* bare TiN(100) surface, reaction Y(MeCp)3 → Y(MeCp)2* + MeCp* (Y(MeCp)3 = tris(methylcyclopentadienyl)yttrium) at a full inhibitor layer of butanethiol (bound by BuSH → C4H9S* + ½ H2; 5.6 per nm²), 1.78 nm² cell: r²SCAN+rVV10 (remark: not checked against measurements; a structure isn't fully relaxed; a surface atom is drawn up, over an unknown barrier; from a constrained structure, not a true saddle; its electronic state is in doubt; the reference layer relaxed to a lower form) saddle-point energy relative to the isolated reactants 7.58 eV, reaction barrier from the adsorbed state 8.16 eV, increase in TS energy caused by the inhibitor, relative to the uninhibited surface, each at its best site 8.21 eV
* bare W(110), MoCl5 adsorbed on a full inhibitor layer of butanethiol (bound by BuSH → C4H9S* + ½ H2; 6.1 per nm²), 1.48 nm² cell: r²SCAN+rVV10 (remark: the adsorbed precursor is ionized, so this holds only at about one per cell) nearest-neighbor distance from the molecule's Cl to inhibitor H 2.74 angstrom, z-position of the precursor Mo relative to the top heavy atom of the undisturbed layer 3.4 angstrom, net QTAIM (Bader) charge of the adsorbed species -0.66 e
* clean Cu(111), reaction C4H11O3Si* + H2O → Si(nBu)(OH)3 + OH* at a full inhibitor layer of butyltrihydroxysilane (bound by Si(nBu)(OH)3 → SiC4H11O3* + ½ H2; 5.4 per nm²), 1.48 nm² cell: optB88-vdW//r²SCAN+rVV10 (remark: r2SCAN+rVV10 missed its lab check on layers' densities and losses; a higher saddle may lie on the way; a lower path may exist) saddle-point energy relative to the isolated reactants 0.40 eV, largest on-path barrier, referenced to a local minimum along the path 0.23 eV
* OH-terminated amorphous SiO2 (4.1 OH nm⁻²), reaction Ru(tmm)(CO)3 → Ru(tmm)(CO)2* + CO (Ru(tmm)(CO)3 = tricarbonyl(trimethylenemethane)ruthenium) at a full inhibitor layer of octylphosphonic acid (bound by OctPO3H2 + OH* → PC8H18O3* + H2O; 4.1 per nm²), 1.45 nm² cell, gas at 10 Pa: transition-state theory on r²SCAN+rVV10 (remark: not checked against measurements; from a constrained structure, not a true saddle; one patch of a glass that a learned potential made; the final products' energy is unknown; the slab has a lower form; with estimated vibrations) log10 of the site-normalized net reaction rate in s⁻¹ at 150 °C, with competing channels neglected -71.0, log10 of the site-normalized net reaction rate in s⁻¹ at 250 °C, with competing channels neglected -57.7, log10 of the site-normalized net reaction rate in s⁻¹ at 350 °C, with competing channels neglected -48.7
* amorphous HfO2 with 6.7 OH per nm², carrying the product of O-H* + MoO2Br2 → O-MoO2Br* + HBr, H2 adsorbed, 1.19 nm² cell: transition-state theory on rev-vdW-DF2//r²SCAN+rVV10 (remark: not checked against measurements; one patch of a glass that a learned potential made) Arrhenius activation energy of molecular desorption at 250 °C 0.02 eV, decadic logarithm of the molecular desorption rate constant in s⁻¹ at 150 °C 12.8, decadic logarithm of the molecular desorption rate constant in s⁻¹ at 250 °C 12.9, decadic logarithm of the molecular desorption rate constant in s⁻¹ at 350 °C 12.9, decadic logarithm of the molecular desorption rate constant in s⁻¹ at 450 °C 12.9
* (2×2) oxygen-covered Ru(0001) surface (¼ ML in threefold hcp sites), reaction Hf(NMe2)4 → C8H23HfN4* + H* (by C-H scission, on the surface's metal atoms; Hf(NMe2)4 = tetrakis(dimethylamido)hafnium) at a full inhibitor layer of aniline (bound by aniline → C6H6N* + ½ H2; 4.0 per nm²), less one molecule per cell,, 1.76 nm² cell, gas at 10 Pa: transition-state theory on rev-vdW-DF2//r²SCAN+rVV10 (remark: not checked against measurements; assumes that the H is carried off; with estimated vibrations) log10 of the site-normalized net reaction rate in s⁻¹ at 150 °C, with competing channels neglected -6.1, log10 of the site-normalized net reaction rate in s⁻¹ at 250 °C, with competing channels neglected -6.0, log10 of the site-normalized net reaction rate in s⁻¹ at 350 °C, with competing channels neglected -6.0